| Formula | Space group | Case | Theory | Remark | Result |
|---|---|---|---|---|---|
| Pt₄GeSi₃ | Pm | silicon-site antimony (Sb_Si) (site 3 of 3), 1 of 12 replaced | GGA-PBE | - | energy of substitution 1.19 eV |
| TaWN2 | Imm2 | (100) surface, 7.3 Å film | r²SCAN | doubtful: it includes the strain energy of another functional's geometry | specific surface energy 2.52 J/m2 |
| indium(III) phosphide (InP) | - | film with its surfaces parallel to the (110) planes, about 10 Å thick, with antimony in place of the outermost phosphorus | PBE+D4 | - | VBM depth below vacuum 4.09 eV |
| orthorhombic zinc silicon nitride (010) surface | - | t_film = 12.6 Å | GGA-PBE | - | conduction band minimum below the vacuum level 3.59 eV |